Calculated properties

Formula, Symmetry, Theory, Result
MgAu3Zn3, R-3, DFT (r2SCAN), interband ε2 at 0.5 eV 76; interband ε2 at 0.75 eV 53; interband ε2 at 1 eV 37; interband ε2 at 1.25 eV 32; interband ε2 at 1.5 eV 29; interband ε2 at 2 eV 25
Hf2Ni2Si3, Cmcm, DFT (r2SCAN), interband ε2 at 3 eV 15; interband ε2 at 5 eV 12
Y6NiRh5, Cmmm, DFT (r2SCAN), interband ε2 at 0.5 eV 93; interband ε2 at 0.75 eV 41; interband ε2 at 1 eV 28; interband ε2 at 1.25 eV 21; interband ε2 at 1.5 eV 15; interband ε2 at 2 eV 8.8
SrMg2 Laves phase, -, DFT (r2SCAN), interband ε2 at 3 eV 4.8; interband ε2 at 5 eV 1.9
Sr2Ni3Ge2, Pmma, DFT (r2SCAN), interband ε2 at 0.5 eV 54; interband ε2 at 0.75 eV 28; interband ε2 at 1 eV 23; interband ε2 at 1.25 eV 27; interband ε2 at 1.5 eV 22; interband ε2 at 2 eV 13
CdPaI2F6, Cmmm, r²SCAN+rVV10, interband ε2 at 3 eV 0.14; interband ε2 at 5 eV 1.2
HfZrO, P3m1, DFT (r2SCAN), interband ε2 at 3 eV 12; interband ε2 at 5 eV 6.9
Ni2SiP, P21/c, DFT (r2SCAN), interband ε2 at 0.5 eV 84; interband ε2 at 0.75 eV 31; interband ε2 at 1 eV 20; interband ε2 at 1.25 eV 15; interband ε2 at 1.5 eV 16; interband ε2 at 2 eV 14
Sc6Ru2Al, Immm, DFT (r2SCAN), interband ε2 at 0.5 eV 73; interband ε2 at 0.75 eV 49; interband ε2 at 1 eV 41; interband ε2 at 1.25 eV 35; interband ε2 at 1.5 eV 31; interband ε2 at 2 eV 22
HfTi3Mn2, P4/mmm, DFT (r2SCAN), interband ε2 at 3 eV 15; interband ε2 at 5 eV 8.4
MnNiRh4Ga2, P4/mmm, DFT (r2SCAN), interband ε2 at 3 eV 15; interband ε2 at 5 eV 6.2
K2Cu2IrO6, R-3m, r²SCAN+U, interband ε2 at 3 eV 1.1; interband ε2 at 5 eV 2.5
Pd2Cu5Si, Pbam, DFT (r2SCAN), interband ε2 at 3 eV 9.4; interband ε2 at 5 eV 5.8
LaPdAl5, P4/mmm, DFT (r2SCAN), interband ε2 at 3 eV 16; interband ε2 at 5 eV 7.2
Hf2AuAl, Amm2, DFT (r2SCAN), interband ε2 at 0.5 eV 37; interband ε2 at 0.75 eV 28; interband ε2 at 1 eV 31; interband ε2 at 1.25 eV 29; interband ε2 at 1.5 eV 19; interband ε2 at 2 eV 14
La6N5S, C2/m, DFT (r2SCAN), interband ε2 at 0.5 eV 3.9; interband ε2 at 0.75 eV 0.84; interband ε2 at 1 eV 0.33; interband ε2 at 1.25 eV 0.22; interband ε2 at 1.5 eV 0.35; interband ε2 at 2 eV 2.7
Ag5Zn7, C2/m, DFT (r2SCAN), interband ε2 at 0.5 eV 125; interband ε2 at 0.75 eV 60; interband ε2 at 1 eV 28; interband ε2 at 1.25 eV 15; interband ε2 at 1.5 eV 11; interband ε2 at 2 eV 15
Pt4Cu3Al2, P-3m1, DFT (r2SCAN), interband ε2 at 3 eV 8.6; interband ε2 at 5 eV 6.4
Y5PtZn4, P4/mmm, DFT (r2SCAN), interband ε2 at 0.5 eV 36; interband ε2 at 0.75 eV 28; interband ε2 at 1 eV 24; interband ε2 at 1.25 eV 21; interband ε2 at 1.5 eV 19; interband ε2 at 2 eV 14
Hf2Fe3Si, P63/mmc, DFT (r2SCAN), interband ε2 at 0.5 eV 55; interband ε2 at 0.75 eV 43; interband ε2 at 1 eV 41; interband ε2 at 1.25 eV 35; interband ε2 at 1.5 eV 35; interband ε2 at 2 eV 25
LaMg2InGa, I4mm, DFT (r2SCAN), interband ε2 at 3 eV 11; interband ε2 at 5 eV 5.9
TiCrCo, Imma, DFT (r2SCAN), interband ε2 at 0.5 eV 68; interband ε2 at 0.75 eV 49; interband ε2 at 1 eV 44; interband ε2 at 1.25 eV 38; interband ε2 at 1.5 eV 38; interband ε2 at 2 eV 33
Sc2MgSn2, P4/mbm, DFT (r2SCAN), interband ε2 at 0.5 eV 41; interband ε2 at 0.75 eV 29; interband ε2 at 1 eV 20; interband ε2 at 1.25 eV 19; interband ε2 at 1.5 eV 26; interband ε2 at 2 eV 20
La2Ir2Sn, C2/c, DFT (r2SCAN), interband ε2 at 0.5 eV 62; interband ε2 at 0.75 eV 34; interband ε2 at 1 eV 32; interband ε2 at 1.25 eV 25; interband ε2 at 1.5 eV 22; interband ε2 at 2 eV 19
Sr2PdAg3Zn4, P-4m2, DFT (r2SCAN), interband ε2 at 3 eV 4.3; interband ε2 at 5 eV 2.8
Ni5Zn3, Cmmm, DFT (r2SCAN), interband ε2 at 0.5 eV 99; interband ε2 at 0.75 eV 65; interband ε2 at 1 eV 46; interband ε2 at 1.25 eV 38; interband ε2 at 1.5 eV 27; interband ε2 at 2 eV 17
Ru4Rh3Pt2, C2/m, DFT (r2SCAN), interband ε2 at 0.5 eV 239; interband ε2 at 0.75 eV 142; interband ε2 at 1 eV 98; interband ε2 at 1.25 eV 78; interband ε2 at 1.5 eV 62; interband ε2 at 2 eV 38
Ag5SnSe5, C2/m, DFT (r2SCAN), interband ε2 at 0.5 eV 21; interband ε2 at 0.75 eV 11; interband ε2 at 1 eV 8.3; interband ε2 at 1.25 eV 8.7; interband ε2 at 1.5 eV 8.5; interband ε2 at 2 eV 6.3
ZrRhPdAl, I-4m2, DFT (r2SCAN), interband ε2 at 3 eV 16; interband ε2 at 5 eV 12
IrPd4Pt4, I4/mmm, DFT (r2SCAN), interband ε2 at 3 eV 12; interband ε2 at 5 eV 4.5
PdAu6Zn2, C2/m, DFT (r2SCAN), interband ε2 at 3 eV 7.8; interband ε2 at 5 eV 5.1
Mg2Ga4Al, I4/mmm, DFT (r2SCAN), interband ε2 at 3 eV 22; interband ε2 at 5 eV 3.4